First-principles data

Sr3BiMn2Ti2O12 (space group C2/m) / HSE06 / theoretical smallest valence-to-conduction band separation at the same k-point 1.94 eV / theoretical electronic band gap Eg with SOC included 1.83 eV
Cs₃Pu₂ZrS₆ (space group C2/m) / HSE06 / theoretical energy band gap 0.0 eV